Simulation summary

Calculations on the PdNiSi (10-10) surface (P-62m) (10.6 Å thin film) with DFT-PBE yield a surface energy of 1.71 J m⁻².
With DFT-HSE06, we obtain for MnBi2Se2Te2 (R-3m) a computed energy gap of 1.23 eV.
Calculations on the TiPdSi2 (100) surface (Pmn2_1) (9.8 Å thin film) with DFT-PBEsol yield an average nearest-neighbor distance of 2.486 Å, a slab thickness between the outermost nuclei of 8.016 Å and a shortest nearest-neighbor distance of 2.436 Å.
With DFT (LDA), we obtain for the (11-20) surface of In2AlSb2As (P3m1) (11.1 Å film) an ionization potential of 4.91 eV.
In the lab, bulk CuAlTe2 (I-42d) shows a band gap of 2.06 eV (approximate). Calculations on the CuAlTe2 (110) surface (I-42d) (10.8 Å thin film) with PBEsol+D3 yield a computed energy gap of 0.91 eV.
Calculations on SnSi5 (Imm2) with DFT-HSE06 yield a computed energy gap of 0.90 eV.
Calculations on a neutral vacancy on the tin sublattice in SnReS4 (P-6m2) (24-atom supercell, elemental reference states) with DFT-PBE (remark: doubtful: it includes the strain energy of another functional's geometry) yield a defect formation enthalpy ΔHf of 2.16 eV.
Calculations on the ThFe2CSi (100) surface (Cmcm) (7.7 Å thin film) with DFT-PBEsol yield an average DOS within approximately ±0.2 eV of the Fermi level of 0.848 states/eV per atom, a spin polarization P close to the Fermi level of -26.87 % and a maximum local spin moment of 1.039 μ_B.